First-principles data

r2SCANh gives SnZn16Hg7Mg8S32 (space group P-42m, No. 111) a bandgap calculated with spin–orbit coupling (SOC) of 1.39 eV, a ρ of 4.48 g/cm³ and an energy above the convex hull of competing phases of 51 meV atom⁻¹. RPBE predicts that the (001) surface of Zr23S32 (space group P1) has a DFT-RPBE adsorption energy E_ads of N of 0.54 eV. r2SCAN+rVV10 gives SnTa3S6 (space group P63/mcm) a calculated electronic band gap of 0.00 eV. r2SCAN+rVV10 gives B2 MgY a calculated electronic band gap of 0.00 eV. DFT-HSE06 predicts that Nb3Bi5O15 (space group Pnc2, No. 30) has a calculated direct gap Eg^dir of 2.56 eV. DFT-r2SCAN predicts that TiCu3O6 (space group C2/m, No. 12) has a net magnetic moment μ of 0.00 μ_B/atom. DFT-r2SCAN predicts that Mg2SeS (space group R-3m, No. 166) has a ρ of 3.50 g/cm³, an energy above the convex hull of competing phases of 20 meV atom⁻¹ and a crystal binding energy relative to isolated atoms of 3.78 eV/atom. DFT-r2SCAN gives CuBiTe2 (space group Pnma, No. 62) a ρ of 7.20 g/cm³, an energy above the convex hull of competing phases of 42 meV atom⁻¹ and a crystal binding energy relative to isolated atoms of 2.83 eV/atom. r2SCAN+rVV10 predicts that the (102) surface of As3TeSe6 (space group P21/m) (remark: perhaps lowered by a distortion) has a surface energy of 0.29 J/m2. r2SCAN+rVV10 predicts that the (10-1) surface of La4N3 (space group C2/m) has a surface energy of 0.99 J/m2. r2SCAN+rVV10 predicts that the (201) surface of LiSn3Te4 (space group Cmmm) has a surface energy of 0.35 J/m2. RPBE predicts that a CuPrSb2(1 0 2) slab (space group P4/nmm, No. 129) (remark: on (102), nearest to Pr and Sb) has a RPBE energy barrier for dissociative chemisorption of H2(g) of 0.81 eV, a transition-state energy ETS for dissociative adsorption of H2 with the RPBE functional of 0.81 eV and a RPBE dissociative adsorption energy of H2 (adjacent fragments) of 0.59 eV.